DFT results

| Crystal | Case | Method | Remark | Binding energy (positive if bound) relative to 2 separate atoms of interstitial F 0.3 Å into the monolayer MoS2 (Fermi level at the CBM of monolayer MoS2) [eV] |
|---|---|---|---|---|
| V_S–2F complex near the a-HfO2/monolayer MoS2 interface | distance to interface 1 = 1.5 Å, in 1L-MoS2 | r2SCAN+rVV10 | one site in one model; a nearby site is lower; a lower state of another sort isn't counted; a broken-symmetry spin state; not checked against measurements | -0.92 |